Simulation summary

formula; symmetry; method; calculated least direct gap [eV]; calculated band gap with spin-orbit coupling [eV]
K2TlAuCl6; #2; r2SCAN+rVV10; 1.19; 0.62